Computed values

LDA gives NaNbO₃ with the ilmenite structure (relaxed to zero stress) (remark: not checked against measurements; the ilmenite-type cell's phonons weren't tested) an energy above the perovskite phase of 69.6 meV per formula unit.